Simulation summary

compound & space group & system & functional & remark & result \\
\hline
open-framework Si (Si24) & - & sheared by +1.12% between the [010] and [001] axes & DFT-PBEsol & - & energy relative to the unstrained cell 0.283 meV/atom; shear stress 0.376 GPa \\
chalcopyrite CuBS$_2$ & - & under biaxial strain of +3% in the (110) plane & DFT (LDA) & - & energy relative to the unstrained cell 20.14 meV/atom; mean in-plane stress, positive in tension 7.796 GPa \\
10H-ZnS & - & under biaxial strain of +0.75% in the (11$\bar{2}$0) plane & MACE-MPA-0 (machine-learned potential) & - & energy relative to the unstrained cell 0.875 meV/atom; mean in-plane stress, positive in tension 0.927 GPa \\
rhombohedral LuNaS$_2$ & No. 166 & under biaxial strain of -1.5% in the (0001) plane & AM05 & - & energy relative to the unstrained cell 3.985 meV/atom; mean in-plane stress, positive in tension -1.972 GPa \\
orthorhombic Ca$_3$SiO & No. 74 & uniaxial ε_[010] = -3.6%, ε$_⊥$ = 0 & DFT-PBEsol & - & energy relative to the unstrained cell 11.99 meV/atom; uniaxial stress, positive in tension -5.585 GPa \\
orthorhombic ZnCu$_2$SiSe$_2$Te$_2$ & No. 42 & ε_[001] = +1%, uniaxial & DFT-PBEsol & - & energy relative to the unstrained cell 0.345 meV/atom; uniaxial stress, positive in tension 0.480 GPa \\
rhombohedral BiInRb$_2$I$_6$ & No. 148 & -3.6% biaxial (11$\bar{2}$0) strain at constant perpendicular cell length & PET-MAD-S 1.6 (machine-learned potential) & - & energy relative to the unstrained cell 5.977 meV/atom; mean in-plane stress, positive in tension -0.889 GPa \\
tetragonal ordered CdS$_{0.5}$Se$_{0.5}$ & No. 141 & under biaxial strain of +0.75% in the (001) plane & DFT-r2SCAN & - & energy relative to the unstrained cell 1.002 meV/atom; mean in-plane stress, positive in tension 0.968 GPa \\
orthorhombic ordered BaSe$_{0.25}$S$_{0.5}$Te$_{0.25}$ & No. 47 & ε_[001] = +0.5%, uniaxial & N12 & - & energy relative to the unstrained cell 0.100 meV/atom; uniaxial stress, positive in tension 0.242 GPa \\
rhombohedral Ga$_2$In$_5$P$_5$As$_2$ & No. 160 & under biaxial strain of +1.5% in the (0001) plane & DFT-PBEsol & - & energy relative to the unstrained cell 4.640 meV/atom; mean in-plane stress, positive in tension 1.970 GPa \\
tetragonal GaAl$_2$CuLa & No. 107 & under biaxial strain of -3% in the (001) plane & MACE-MPA-0 (machine-learned potential) & - & energy relative to the unstrained cell 13.72 meV/atom; mean in-plane stress, positive in tension -3.852 GPa \\
rhombohedral SrRaSTe & No. 160 & ε_[0001] = +1%, uniaxial & DFT-PBEsol & - & energy relative to the unstrained cell 0.457 meV/atom; uniaxial stress, positive in tension 0.426 GPa \\
rhombohedral ordered Sc$_{0.5}$In$_{0.25}$Ga$_{0.25}$N & No. 160 & uniaxial ε_[0001] = +2.4%, ε$_⊥$ = 0 & DFT-PBEsol & - & energy relative to the unstrained cell 7.565 meV/atom; uniaxial stress, positive in tension 9.502 GPa \\
monoclinic Pt$_{10}$RhIr & No. 12 & under biaxial strain of +3% in the (001) plane & DFT-r2SCAN & doubtful & energy relative to the unstrained cell 20.20 meV/atom \\
trigonal Sc$_2$C & No. 164 & under biaxial strain of +0.5% in the (0001) plane & PET-OMat-S (machine-learned potential) & - & energy relative to the unstrained cell 0.612 meV/atom; mean in-plane stress, positive in tension 1.096 GPa \\
tetragonal ordered PbS$_{0.5}$Se$_{0.25}$Te$_{0.25}$ & No. 99 & ε_[100] = +4.5%, uniaxial & PET-OMAD-S (machine-learned potential) & - & energy relative to the unstrained cell 6.640 meV/atom; uniaxial stress, positive in tension 1.688 GPa \\